Within TASK on r2SCAN geometries, Lu-substituted InGaZnO4 (R3m, 11.1% of the Ga sublattice, 1.4×10²¹ cm⁻³) (crystal with Ga and Zn in separate layers, periodic array of neutral dopants, at the undoped r2SCAN lattice, no spin-orbit coupling) (remark: not checked against measurements) is found to have a CB velocity ratio (doped/undoped, corrected for zone folding, at the E_F expected for 1 e⁻ per dopant) of 1, a conduction-band spectral weight after unfolding, at the energy one electron per impurity atom would reach of 97 %, a projection of the conduction band onto Lu atoms at the Fermi energy for one electron per dopant atom of 1.0 % and a replaced-atom character of the undoped conduction band at the energy corresponding to a filling of one electron per dopant of 2.1 %.

the reaction Ti(CH3)(NH3)Cp2* → Ti(CH3)Cp2* + NH3* on N/Ti-terminated TiN(100) was studied in optB88-vdW//rev-vdW-DF2 (remark: this method puts whole depositions too far uphill), where its reaction energy with each species adsorbed separately equals -0.96 eV.